bare Ru(0001), reaction SiH2(NEt2)2 → C8H21N2Si* + H* (by C-H scission; SiH2(NEt2)2 = bis(diethylamino)silane), 1.57 nm² cell, gas at 10 Pa
functional: transition-state theory on rev-vdW-DF2//r2SCAN+rVV10
remark: this method missed its lab check on sticking probabilities; a lower path may exist; other bonds change too; with estimated vibrations
log10 of the net turnover frequency in s⁻¹ at 150 °C, neglecting competing reactions: 4.3
log10 of the net turnover frequency in s⁻¹ at 250 °C, neglecting competing reactions: 4.2
log10 of the net turnover frequency in s⁻¹ at 350 °C, neglecting competing reactions: 4.2
log10 of the net turnover frequency in s⁻¹ at 450 °C, neglecting competing reactions: 4.2

clean TiN(100), reaction [C2H6N]* + Ru(PhEt)(Et-chd) → [C2H6N]Ru(PhEt)* + Et-chd (Ru(PhEt)(Et-chd) = (1-ethyl-1,4-cyclohexadiene)(ethylbenzene)ruthenium) at a full inhibitor layer of bis(dimethylamino)dimethylsilane (bound by SiMe2(NMe2)2 → SiC4H12N* + C2H6N*; 1.1 per nm²), 1.78 nm² surface unit cell, gas-phase pressure of 10 Pa
functional: transition-state theory on optB88-vdW//r2SCAN+rVV10
remark: not checked against measurements; a spectator ligand has slipped on or left its metal; from a constrained structure, not a true saddle; its electronic state is in doubt; with estimated vibrations
log10 of the net turnover frequency in s⁻¹ at 150 °C, neglecting competing reactions: -26.5
log10 of the net turnover frequency in s⁻¹ at 250 °C, neglecting competing reactions: -21.7
log10 of the net turnover frequency in s⁻¹ at 350 °C, neglecting competing reactions: -18.4

amorphous SiO₂ surface bearing 4.1 OH groups per nm², reaction O-H* + MoCl5 → O-MoCl4* + HCl at a full inhibitor layer of 1,2,4-triazole (bound by triazole + OH* → C2H2N3* + H2O; 3.4 per nm²), 1.45 nm² surface unit cell, gas-phase pressure of 10 Pa
functional: transition-state theory on rev-vdW-DF2//r2SCAN+rVV10
remark: not checked against measurements; one patch of a glass that a learned potential made; the slab has a lower form; with estimated vibrations
log10 of the net turnover frequency in s⁻¹ at 250 °C, neglecting competing reactions: -21.3
log10 of the net turnover frequency in s⁻¹ at 400 °C, neglecting competing reactions: -16.7
log10 of the net turnover frequency in s⁻¹ at 550 °C, neglecting competing reactions: -13.7

amorphous Si₃N₄, surface groups: 4.3 NH₂/nm² + 4.3 NH/nm², reaction N-H* + Ru(tmm)(CO)3 → N-Ru(CO)3(tmm·H)* (Ru(tmm)(CO)3 = tricarbonyl(trimethylenemethane)ruthenium) at a full inhibitor layer of methanesulfonic acid (bound by MeSO3H + NH2* → CH3SO3* + NH3; 3.4 per nm²), less one molecule per cell,, 1.16 nm² surface unit cell, gas-phase pressure of 10 Pa
functional: transition-state theory on ωB97M-V//r2SCAN+rVV10
remark: not checked against measurements; its edge-sharing tetrahedra may be unusually reactive; one patch of a glass that a learned potential made; the product can fall back, so it assumes a further step that takes 1 s; the slab has a lower form; with estimated vibrations
log10 of the net turnover frequency in s⁻¹ at 150 °C, neglecting competing reactions: -19.9
log10 of the net turnover frequency in s⁻¹ at 250 °C, neglecting competing reactions: -18.7
log10 of the net turnover frequency in s⁻¹ at 350 °C, neglecting competing reactions: -17.9

amorphous Al₂O₃ surface bearing 7.2 OH groups per nm², reaction [C4H11O3Si]* + Mo(CO)6 → [C4H11O3Si]Mo(CO)5* + CO at a full inhibitor layer of butyltrihydroxysilane (bound by Si(nBu)(OH)3 + OH* → SiC4H11O3* + H2O; 3.6 per nm²), less one molecule per cell,, 1.11 nm² surface unit cell, gas-phase pressure of 10 Pa
functional: transition-state theory on r2SCAN+rVV10
remark: not checked against measurements; one patch of a glass that a learned potential made; the reference layer relaxed to a lower form; the slab has a lower form; with estimated vibrations
log10 of the net turnover frequency in s⁻¹ at 150 °C, neglecting competing reactions: -8.9
log10 of the net turnover frequency in s⁻¹ at 250 °C, neglecting competing reactions: -7.2
log10 of the net turnover frequency in s⁻¹ at 350 °C, neglecting competing reactions: -6.0

amorphous TiO₂ surface bearing 4.1 OH groups per nm², reaction O-H* + TiCl4 → O-TiCl3* + HCl at a full inhibitor layer of butanethiol (bound by BuSH + OH* → C4H9S* + H2O; 2.7 per nm²), less one molecule per cell,, 1.46 nm² surface unit cell, gas-phase pressure of 10 Pa
functional: transition-state theory on optB88-vdW//r2SCAN+rVV10
remark: not checked against measurements; a higher saddle may lie on the way; an unconfirmed saddle; one patch of a glass that a learned potential made; with estimated vibrations
log10 of the net turnover frequency in s⁻¹ at 150 °C, neglecting competing reactions: 3.4
log10 of the net turnover frequency in s⁻¹ at 250 °C, neglecting competing reactions: 4.2
log10 of the net turnover frequency in s⁻¹ at 350 °C, neglecting competing reactions: 4.2

clean W(110), reaction Hf(NMe2)4 → C8H23HfN4* + H* (by C-H scission; Hf(NMe2)4 = tetrakis(dimethylamido)hafnium) at a full inhibitor layer of trimethoxy(propyl)silane (bound by Si(nPr)(OMe)3 → SiC5H13O2* + CH2O* + ½ H2; 2.0 per nm²), less one molecule per cell,, 1.48 nm² surface unit cell, gas-phase pressure of 10 Pa
functional: transition-state theory on r2SCAN+rVV10
remark: not checked against measurements; the reference layer relaxed to a lower form; with estimated vibrations
log10 of the net turnover frequency in s⁻¹ at 150 °C, neglecting competing reactions: 4.1
log10 of the net turnover frequency in s⁻¹ at 250 °C, neglecting competing reactions: 4.1
log10 of the net turnover frequency in s⁻¹ at 350 °C, neglecting competing reactions: 4.0

bare Cu(111), reaction HfI4 → HfI3* + I* at a full inhibitor layer of butanethiol (bound by BuSH → C4H9S* + ½ H2; 6.1 per nm²), 1.48 nm² cell, gas at 10 Pa
functional: transition-state theory on rev-vdW-DF2//r2SCAN+rVV10
remark: not checked against measurements; a higher saddle may lie on the way; a product has no bond to the surface, and might desorb; an inhibitor lifts off the surface, over an unknown barrier; an unconfirmed saddle; includes a rearrangement of the surface; the inhibitors move aside, over an unknown barrier; with estimated vibrations
log10 of the net turnover frequency in s⁻¹ at 150 °C, neglecting competing reactions: -22.3
log10 of the net turnover frequency in s⁻¹ at 250 °C, neglecting competing reactions: -18.3
log10 of the net turnover frequency in s⁻¹ at 350 °C, neglecting competing reactions: -15.6

a-WO₃ surface (4.1 OH nm⁻²) representing the native oxide of tungsten, reaction [C2H3O2]* + Ru(tmm)(CO)3 → [C2H3O2]Ru(tmm)(CO)2* + CO (Ru(tmm)(CO)3 = tricarbonyl(trimethylenemethane)ruthenium) at a full inhibitor layer of acetic acid (bound by AcOH + OH* → C2H3O2* + H2O; 3.4 per nm²), less one molecule per cell,, 1.46 nm² surface unit cell, gas-phase pressure of 10 Pa
functional: transition-state theory on r2SCAN+rVV10
remark: not checked against measurements; an unconfirmed saddle; one patch of a glass that a learned potential made; with estimated vibrations
log10 of the net turnover frequency in s⁻¹ at 150 °C, neglecting competing reactions: -16.0
log10 of the net turnover frequency in s⁻¹ at 250 °C, neglecting competing reactions: -13.1
log10 of the net turnover frequency in s⁻¹ at 350 °C, neglecting competing reactions: -11.1

amorphous Ta₂O₅ surface bearing 4.7 OH groups per nm², reaction O-H* + MoO2Cl2 → O-MoO2Cl* + HCl at a full inhibitor layer of trimethoxy(propyl)silane (bound by Si(nPr)(OMe)3 + H* → SiC5H13O2* + CH4O; 1.6 per nm²), less one molecule per cell,, 1.27 nm² surface unit cell, gas-phase pressure of 10 Pa
functional: transition-state theory on rev-vdW-DF2//r2SCAN+rVV10
remark: not checked against measurements; an unconfirmed saddle; one patch of a glass that a learned potential made; the slab has a lower form; with estimated vibrations
log10 of the net turnover frequency in s⁻¹ at 250 °C, neglecting competing reactions: 2.8
log10 of the net turnover frequency in s⁻¹ at 400 °C, neglecting competing reactions: 2.2
log10 of the net turnover frequency in s⁻¹ at 550 °C, neglecting competing reactions: 1.7

amorphous HfO2 with 6.7 OH per nm², reaction O-H* + Hf(NEtMe)4 → O-Hf(NEtMe)3* + HNEtMe (Hf(NEtMe)4 = tetrakis(ethylmethylamido)hafnium) at a full inhibitor layer of butylphosphonic acid (bound by BuPO3H2 + OH* → PC4H10O3* + H2O; 3.3 per nm²), 1.19 nm² cell, gas at 10 Pa
functional: transition-state theory on optB88-vdW//r2SCAN+rVV10
remark: not checked against measurements; a structure isn't fully relaxed; from a constrained structure, not a true saddle; one patch of a glass that a learned potential made; other bonds change too; the final products' energy is unknown; with estimated vibrations
log10 of the net turnover frequency in s⁻¹ at 150 °C, neglecting competing reactions: -47.7
log10 of the net turnover frequency in s⁻¹ at 250 °C, neglecting competing reactions: -39.9
log10 of the net turnover frequency in s⁻¹ at 350 °C, neglecting competing reactions: -34.7

clean Mo(110), reaction Mo(cht)(CO)3 → Mo(cht)(CO)2* + CO* (Mo(cht)(CO)3 = tricarbonyl(cycloheptatriene)molybdenum) at a full inhibitor layer of aniline (bound by aniline → C6H6N* + ½ H2; 2.6 per nm²), 1.54 nm² surface unit cell, gas-phase pressure of 10 Pa
functional: transition-state theory on rev-vdW-DF2//r2SCAN+rVV10
remark: not checked against measurements; a higher saddle may lie on the way; from a constrained structure, not a true saddle; its electronic state is in doubt; with estimated vibrations
log10 of the net turnover frequency in s⁻¹ at 150 °C, neglecting competing reactions: -20.2
log10 of the net turnover frequency in s⁻¹ at 250 °C, neglecting competing reactions: -17.2
log10 of the net turnover frequency in s⁻¹ at 350 °C, neglecting competing reactions: -15.7

clean Pt(111), reaction [C5H6O2]H* + HfCl4 → [C5H6O2]HfCl3* + HCl at a full inhibitor layer of acetylacetone (enol) (bound by Hacac → C5H7O2* + ½ H2; 2.4 per nm²), 1.67 nm² surface unit cell, gas-phase pressure of 10 Pa
functional: transition-state theory on optB88-vdW//r2SCAN+rVV10
remark: not checked against measurements; with estimated vibrations
log10 of the net turnover frequency in s⁻¹ at 150 °C, neglecting competing reactions: 3.6
log10 of the net turnover frequency in s⁻¹ at 250 °C, neglecting competing reactions: 2.9
log10 of the net turnover frequency in s⁻¹ at 350 °C, neglecting competing reactions: 2.4